Na<sub>C</sub> in diamond (C) (minimum-energy configuration at every charge state) was studied in DFT (r2SCAN) (remark: the spin is unsure), where its V<sub>rel</sub> (q = -1, E<sub>F</sub> = VBM) equals 10.8 Å3, its trace of the relaxation volume tensor for q = -1, E<sub>F</sub> at the CBM equals 9.9 Å3, its lowest (most negative or least positive) strain derivative of the formation energy among defect orientations, (001) biaxial tension, charge state -1, Fermi level at the valence band maximum equals -569 meV/%, its max. slope of formation energy vs. (001) biaxial tensile strain across orientational variants of the defect, q = -1, E<sub>F</sub> = VBM equals -526 meV/%, its lowest slope of formation energy vs. tensile strain among defect orientations, uniaxial stress along [110], charge -1, Fermi level at the valence band maximum equals -283 meV/% and its maximum strain derivative of the defect formation energy over orientations, uniaxial tension along [110], charge state -1, Fermi level at the VBM equals -259 meV/%.
Within optB88-vdW//rev-vdW-DF2, CH<sub>3</sub>Cl/C49-TiSi<sub>2</sub>(021) (Si-terminated, a < c < b) (remark: the same calculation in rev-vdW-DF2 missed its lab check) is found to have an E<sub>ads</sub> (negative if bound) of -0.33 eV and a formation energy E<sub>f</sub> with respect to gaseous CH<sub>4</sub>, HCl and H<sub>2</sub> of 0.49 eV.
Within transition-state theory on optB88-vdW//r2SCAN+rVV10 (no better than guessing on published processes), the initial uptake of HfCl4 after the inhibitor acetylacetone (enol) (100 Pa; a layer with a one-molecule gap in each cell wherever it stays) on clean Pt(111) surface versus an a-SiO<sub>2</sub> surface with 4.1 OH groups per nm² (gas-phase precursor at a pressure of 10 Pa) (remark: r2SCAN+rVV10 missed its lab check on sticking probabilities; first steps on ideal surfaces, not a film's selectivity; one patch of a glass that a learned potential made; the slab has a lower form; this approach missed its lab check on selectivity; uptake on Pt(111) may be too high) is found to have a log10 of the uptake rate ratio of Pt(111) to SiO<sub>2</sub> at 150 °C of 0.0.
Within optB88-vdW//rev-vdW-DF2, CN adsorbed on Ru(0001) precovered with 7.9 CH per nm² (1.02 nm² cell) (remark: the same calculation in rev-vdW-DF2 missed its lab check on clean surfaces; the layer has a lower arrangement that the search missed) is found to have a formation energy E<sub>f</sub> with respect to gaseous CH<sub>4</sub>, NH<sub>3</sub> and H<sub>2</sub> of 1.90 eV and a ΔΔE_ads vs. clean surface (positive = weaker binding) of 0.23 eV.
Within r2SCAN + a Boltzmann size-effect model, ScNi2Si2 [I4/mmm] ((111) top surface, current along [1-10], single crystal with fully diffuse surfaces) (remark: not checked against measurements; its bulk resistivity comes from a calculation that missed its lab check) is found to have a line resistivity at 295 K (5 nm CD, aspect ratio 1) of 40.7 μΩ·cm, a line resistivity at 295 K (10 nm CD, aspect ratio 1) of 31.1 μΩ·cm and a line resistivity at 295 K (20 nm CD, aspect ratio 1) of 25.9 μΩ·cm.
Within ωB97M-V/SMD//B3LYP-D4, the aqueous-phase reaction between HF and GeH<sub>2</sub>(OH)(SiH<sub>3</sub>) forming H<sub>2</sub>O and GeH<sub>2</sub>F(SiH<sub>3</sub>) (purely implicit solvation in pure water, undissociated molecules at 1 M) (remark: checked against only a few measurements; the continuum hydrates HF too weakly) is found to have a Gibbs free energy of reaction at 25 °C of -31.4 kJ mol⁻¹ and an electronic energy change of the reaction of -41.1 kJ mol⁻¹.
Within DFT (r2SCAN), an O atom (bonded to 2 In, 1 Ga and 1 Zn; 3.01 Å from the defect) at interstitial H (charge +1; as a hydroxyl; nearest metals Ga at 2.6 Å, In at 2.6 Å, Zn at 2.6 Å, Zn at 2.9 Å and Ga at 3.2 Å) in amorphous InGaZnO<sub>4</sub> (remark: such values missed their lab check; a learned potential made the glass; includes a lasting rearrangement of the glass; the sign means little, as η is near 1) is found to have a ¹⁷O quadrupole coupling constant (C_Q) of 3.91 MHz and an EFG tensor asymmetry of 1.
Within transition-state theory on optB88-vdW//r2SCAN+rVV10 (no better than guessing on published processes), the initial uptake of MoO2Cl2 after the inhibitor 3-hexyne (100 Pa; a layer with a one-molecule gap in each cell wherever it stays) on uncovered Mo(110) compared with a NH<sub>2</sub>/NH<sub>3</sub> (3:1)-terminated AlN(0001) surface, one group per top Al atom (gas-phase precursor at a pressure of 10 Pa) (remark: r2SCAN+rVV10 missed its lab check on sticking probabilities; first steps on ideal surfaces, not a film's selectivity; the limits are for a further step that takes 1 s or no time; this approach missed its lab check on selectivity; uptake on AlN is rough; uptake on Mo(110) may be too high) is found to have a lower bound on log10 of the ratio of uptake rates, Mo(110) to AlN, at 250 °C of 3.0, a lower bound on log10 of the ratio of uptake rates, Mo(110) to AlN, at 400 °C of 3.7, a lower bound on log10 of the ratio of uptake rates, Mo(110) to AlN, at 550 °C of 4.0, an upper limit of log10(R_Mo(110)/R_AlN) for uptake at 250 °C of 6.0, an upper limit of log10(R_Mo(110)/R_AlN) for uptake at 400 °C of 5.9 and an upper limit of log10(R_Mo(110)/R_AlN) for uptake at 550 °C of 5.9.
A Zn atom (bonded to 4 O; to 5 O without the defect; 1.96 Å from the defect) at an O vacancy holding one H (charge +1; as H on metal; the missing O was bonded to 1 In, 1 Ga and 2 Zn; nearest metals In at 1.9 Å, Zn at 2.0 Å, Zn at 2.1 Å, Ga at 2.2 Å and Ga at 3.6 Å) in a-InGaZnO (In:Ga:Zn = 2:1:1) was studied in HSE06 on r2SCAN geometries (remark: such values missed their lab check; a learned potential made the glass), where its ⁶⁷Zn C_Q equals 27.9 MHz.
the aqueous half-reaction [MoOF(OH)2(H2O)2] + e⁻ ⇌ [MoF(OH)4(H2O)]⁻ was studied in r2SCAN-D4/SMD//B3LYP-D4 with no outer waters and a literature proton hydration energy (remark: the same calculation in ωB97M-V/SMD missed its lab check; the method's mean absolute error on like measurements is 0.26 V), where its standard electrode potential vs SHE equals -1.06 V.
Within optB88-vdW//r2SCAN+rVV10, the reaction AlMe2(OiPr) → AlC4H10O* + CH3* (AlMe2(OiPr) = isopropoxodimethylaluminium) at a full inhibitor layer of acetic acid (bound by AcOH → C2H3O2* + ½ H2; 7.4 per nm²) on bare W(110) (1.48 nm² cell) (remark: not checked against measurements; from a constrained structure, not a true saddle) is found to have a TS energy relative to separated reactants of 6.36 eV, an activation barrier from the adsorbed state of 7.86 eV and a change in transition-state energy due to the inhibitor (inhibited − uninhibited, most favorable site on each) of 8.90 eV.
the gas-phase dissociative ionization e⁻ + MnMe(CO)2 → Mn(CO)2 + CH3⁺ + 2 e⁻ was studied in PBE0-D3(BJ)//ωB97X-D3(BJ) (remark: not checked against measurements), where its 0 K thermochemical limit for the reaction equals 12.03 eV.
The reaction O-H* + Mo(cht)(CO)3 → O-Mo(CO)3(cht·H)* (Mo(cht)(CO)3 = tricarbonyl(cycloheptatriene)molybdenum) on a-SiO<sub>2</sub> with a surface OH coverage of 4.1 per nm² (1.45 nm² supercell) was studied in r2SCAN+rVV10 (remark: this method missed its lab check on barriers; a lower path may exist; one patch of a glass that a learned potential made; the slab has a lower form), where its activation barrier from the adsorbed state equals 1.20 eV and its TS energy relative to separated reactants equals 0.05 eV.
Within DFT (PBEsol), polar orthorhombic (Pca21) HfO<sub>2</sub> with Ba on 3.12% of the cation sites and compensating vacancies on 1.56% of the O sites (in-plane cell vectors of the polar phase's (001) plane scaled by -1% biaxial strain, own orientation of lowest energy, one special quasi-random Hf<sub>31</sub>BaO<sub>63</sub> cell) (remark: not checked against measurements) is found to have a smallest pseudocubic lattice constant of 4.970 angstrom, a pseudocubic lattice parameter b<sub>pc</sub>, with a<sub>pc</sub> ≤ b<sub>pc</sub> ≤ c<sub>pc</sub> of 5.102 angstrom and a longest edge of the pseudocubic cell of 5.196 angstrom.
the gas-phase reaction Mo(CO)5(N2) → Mo(CO)5 + N2 was studied in r2SCAN-D4//PBE0-D3(BJ) (remark: this method missed its lab check), where its bond dissociation enthalpy, ΔH_298 equals 90.7 kJ mol⁻¹.
Within RPBE, 5-atom Ru nucleus on a Mo(110) substrate (before reaction with the surface) (remark: the same calculation in r2SCAN+rVV10 missed its lab check) is found to have an energy of the heaped or upright form less the flat-lying form of 1.93 eV.